Calculated properties

- La,F-codoped polar orthorhombic HfO<sub>2</sub> (Pca2₁) with La on 3.12% of cation sites and F on 1.56% of anion sites, cell and ions relaxed to zero stress, single Hf<sub>31</sub>LaO<sub>63</sub>F SQS cell: r²SCAN+rVV10 effective number of nearest neighbors of F 2.6, mean bond length at F sites 2.199 Å
- Y,F-codoped polar orthorhombic ZrO<sub>2</sub> (Pca2₁) with Y on 3.12% of cation sites and F on 1.56% of anion sites, cell and ions relaxed to zero stress, single Zr<sub>31</sub>YO<sub>63</sub>F SQS cell: r²SCAN+rVV10 effective number of nearest neighbors of F 3.0, mean bond length at F sites 2.218 Å